r2SCAN meta-GGA predicts that wurtzite Al0.75Sc0.25N with Ca on 18.8% of the cation sites and compensating vacancies on 6.25% of the N sites (stress-free, one quasi-random Al27Sc12Ca9N45 cell) has a static permittivity perpendicular to c (at fixed strain) of 11.28 and a static permittivity along c (at fixed strain) of 18.71.